Calculated properties

B2GP-PLYP-D3(BJ)//ωB97X-D3(BJ) gives the EI fragmentation Ru(C2H4)(CO)4 + e⁻ → [C2H4]⁺ + Ru(CO)4 + 2e⁻ (gas phase) (remark: not checked against measurements) an E_th (thermochemical, 0 K) of 11.53 eV.
r2SCAN+rVV10 predicts that the reaction Ru(EtCp)(dmpd) → Ru(EtCp)* + dmpd* (Ru(EtCp)(dmpd) = (2,4-dimethylpentadienyl)(ethylcyclopentadienyl)ruthenium) at a full inhibitor layer of butylphosphonic acid (bound by BuPO3H2 → PC4H10O3* + ½ H2; 5.6 per nm²), less one molecule per cell, on bare TiN(100) surface (1.78 nm² supercell) (remark: not checked against measurements; a surface atom is drawn up, over an unknown barrier; from a constrained structure, not a true saddle; its electronic state is in doubt) has an E_TS − E(separated reactants) of 7.29 eV, an E_TS − E_IS, with the adsorbed state as initial state (IS) of 7.93 eV and a shift of the transition-state energy by the inhibitor, inhibited less uninhibited surface, each at its best site of 7.20 eV.